Ru(0001) (clean surface), reaction C3H8ClSi* + H2O → SiMe3Cl + OH* at a full inhibitor layer of chlorotrimethylsilane (bound by SiMe3Cl → SiC3H8Cl* + ½ H2; 1.9 per nm²), 1.57 nm² supercell / r2SCAN+rVV10 (remark: this method missed its lab check on layers' densities and losses; a barrierless path may exist; other bonds change too; some of the layer's molecules broke further as it was packed; the reference surface relaxed to a lower form; the surface rearranged as it relaxed) / largest barrier from any local minimum along the path 0.69 eV